First-principles data

DFT-HSE06 predicts that a tantalum-on-niobium substitution in C5 Nb1 Si4 [P3m1, #156] (1 in 7) (remark: doubtful: the cells may differ in a second way, such as a distortion that only some of them made, so their differences needn't come from the stated change) has an electronic DOS in a window of about ±0.4 eV centered on the Fermi energy of 0.129 states/eV per atom.
DFT-HSE06 predicts that a strontium-on-niobium substitution in Nb₂AlC MAX phase (1 in 16) has a substitutional energy of 4.34 eV.
DFT-r2SCAN gives HfZr3InBi [Amm2] a mean atomic volume of 22.8 Å^3/atom.
DFT-r2SCAN gives a (100) film of HfO2 (about 7 Å thick, with S for the outermost O) a calculated E_g of 0.00 eV.
PBEsol+DMFT predicts that Pt3 Rh2 [I4/mmm, #139] has a maximum long-time d-shell magnetic moment in the paramagnetic phase of 0.223 μ_B, a largest instantaneous d-shell moment m_inst of 1.305 μ_B and an effective mass enhancement of 1.142.
HSE06+D3 predicts that a sheet of Sr2TeBr2 [R-3m] (3 layers) has a conduction band minimum below the vacuum level of 2.69 eV.
DFT-PBEsol predicts that As substituting for Te in Ag2In2S3Te [C2] (12.5% As) (remark: doubtful: the moment doesn't fit the electron count, so bands are partly filled on this k-mesh) has a total magnetic moment per cell of 0.750 μ_B and a maximum site-projected spin moment of 0.187 μ_B.
rVV10+SOC predicts that Co2 Ga1 Ni1 [P4/mmm, #123] has an electronic DOS in a window of about ±0.4 eV centered on the Fermi energy of 1.229 states/eV per atom, a maximum site-projected spin moment of 1.342 μ_B and a magnitude of the largest atomic orbital magnetic moment of 0.077 μ_B.
vdW-DF2 predicts that Pb substituting for Ti (next to 6 N) in Ti5Al2CN2 [R-3m] (1 in 20) (remark: doubtful: it includes the strain energy of another functional's geometry) has a substitutional energy of 8.96 eV.
SCAN+rVV10 gives the (10-10) surface of Pd6Sb2P [P-62m] (12.0 Å film) an electronic DOS in a window of about ±0.2 eV centered on the Fermi energy of 0.444 states/eV per atom.
Experiment gives Mo2C (phase not stated) a formation enthalpy of -11 kcal/mol, or -0.159 eV/atom (298 K, combustion calorimetry). r2SCAN+D3(BJ)-ATM gives Mo2C [Pnnm] an enthalpy of formation of -0.17 eV/atom.
PET-OMAD-S (machine-learned potential) predicts that ScPdAu4 [C2/m] has a mean atomic volume of 16.7 Å^3/atom.
DFT-r2SCAN predicts that a mercury-on-gold substitution in Au2 Ca1 In1 [Fm3̄m, #225] (1 in 16) has an a-axis length of 7.009 angstrom, a ⟨d_NN⟩ (dopant site, 8-fold coordination) of 3.098 angstrom and an atomic volume change ΔΩ/Ω_0 of 0.982 %.
HISS predicts that a (101)-oriented surface of Ti1 Zn3 Zr2 [P4/mmm, #123] (12.2 Å film) has a calculated E_g of 0.00 eV.
HISS gives an indium-on-titanium substitution (site 1 of 2) in D024 TiPt₃ (1 in 8) (remark: doubtful: the average over energy may be far from the value at the Fermi level itself, and can even change the other way) an electronic DOS in a window of about ±0.4 eV centered on the Fermi energy of 0.307 states/eV per atom.
SCAN+rVV10 predicts that CaAl2O4 [P21/m] has a calculated maximum gap around the Fermi energy of 5.639 eV and a calculated highest occupied to lowest unoccupied eigenvalue gap of 5.639 eV.
DFT-r2SCAN predicts that the (10-10) surface of MgLaRu [P-62m] (6.3 Å film) has a vacuum work function of 2.72 eV.
DFT-r2SCAN predicts that an arsenic-on-manganese substitution in orthorhombic MnAl₆ (1 in 4) has an a-axis length of 7.566 angstrom, a cell parameter along the b axis of 6.609 angstrom, a length of lattice vector c of 8.698 angstrom, a ⟨d_NN⟩ (dopant site, 10-fold coordination) of 2.785 angstrom and an atomic volume change ΔΩ/Ω_0 of 3.944 %.
DFT-HSE06 predicts that a (110)-oriented surface of Cu2 Hf1 Se2 Te1 [C2/m, #12] (3.8 Å film) has an average distance from each atom to its closest neighbor of 2.406 angstrom, a slab thickness between the outermost nuclei of 4.264 angstrom and a minimum distance between any two atoms of 2.340 angstrom.
DFT-r2SCAN gives C1 Ga1 Mo2 [R3m, #160] an electronic DOS in a window of about ±0.4 eV centered on the Fermi energy of 0.512 states/eV per atom.
HISS gives Cu3 Ga3 Se2 Te4 [C2, #5] a calculated maximum gap around the Fermi energy of 1.778 eV and a calculated highest occupied to lowest unoccupied eigenvalue gap of 1.778 eV.
DFT (LDA) predicts that Ca2 Pd1 Pt2 Sr2 [R3m, #160] has an electronic DOS in a window of about ±0.4 eV centered on the Fermi energy of 0.327 states/eV per atom.
DFT-r2SCAN gives Zn substituting for Sn in Y5Sn3 [P63/mcm] (1 in 12) a substitutional energy of 1.80 eV.
DFT-HSE06 gives the (001) surface of LaIrIn2 [Cmcm] (4.1 Å film) an electronic DOS in a window of about ±0.2 eV centered on the Fermi energy of 1.055 states/eV per atom.
r2SCAN-L predicts that a neutral S-on-Ga antisite in Mg2Ga2S5 [P-3m1] (36-atom cell) has a calculated maximum gap around the Fermi energy of 1.055 eV and a calculated highest occupied to lowest unoccupied eigenvalue gap of 0.000 eV.
As measured, Ba5 O15 Ta4 (P-3m1) has a = 5.776, c = 11.82 Å (5H). DFT-r2SCAN gives Ba5 O15 Ta4 [P3̄m1, #164] an a-axis length of 5.800 angstrom and a length of lattice vector c of 11.85 angstrom.
Experiment gives Co (Fm-3m) a mean surface energy of 2.282 J/m² (high temperature, near melting point). PET-OMat-S (machine-learned potential) predicts that the (111) surface of Co [Fm-3m] (4.0 Å film) has a surface energy γ of 2.03 J m⁻².
DFT-r2SCAN predicts that a (101)-oriented surface of Ag1 Pd1 Sn4 [P4/mmm, #123] (15.1 Å film) has an average distance from each atom to its closest neighbor of 2.800 angstrom, a slab thickness between the outermost nuclei of 13.35 angstrom and a minimum distance between any two atoms of 2.717 angstrom.
DFT-PBEsol gives C2 N1 Zr6 [P3̄1m, #162] an electronic DOS in a window of about ±0.4 eV centered on the Fermi energy of 0.841 states/eV per atom.
DFT-r2SCAN gives N substituting for O in MoOCl3 [C2] (1 in 6) a total magnetic moment per cell of 5 μ_B.
DFT (LDA) gives a (112̄0)-oriented surface of C1 Zr3 [R3̄m, #166] (4.9 Å film) an electronic DOS in a window of about ±0.2 eV centered on the Fermi energy of 1.323 states/eV per atom.
DFT-r2SCAN gives a (100)-oriented surface of Ba4 Bi2 O1 [I4mm, #107] (7.8 Å film) a surface energy γ of 0.64 J m⁻².